Q: What does HSE06 give for the Ga-vacancy pair (Ga(Zr)–Vac(O)) in baddeleyite (ZrO2) (charge -2, spin 1/2, on the O site with 3 Zr at a mean 2.09 Å, about C1 symmetry, nucleus: Zr with 7 O at 2.05 to 2.28 Å, 3.38 Å from the atom with the most spin) (remark: hardly checked against measurements for such a metal; much of the isotropic part may be the PAW potential's error; the isotropic part is numerically unsure by about 3 MHz; the orbital term is left out, and may be large; the isotropic part lacks core polarization)?
A: The smallest-magnitude principal value of the ⁹¹Zr hyperfine tensor is 4.60 MHz, the intermediate-magnitude principal value of the ⁹¹Zr hyperfine tensor is 7.66 MHz and the largest-magnitude principal value of the ⁹¹Zr hyperfine tensor is 10.2 MHz.